Computed values

* NiCu2Al (I4/mmm): LDA electronic density of states near the Fermi level (within about 0.2 eV) 0.422 states/eV per atom, mean carrier speed at the Fermi energy 7.063 10⁵ m/s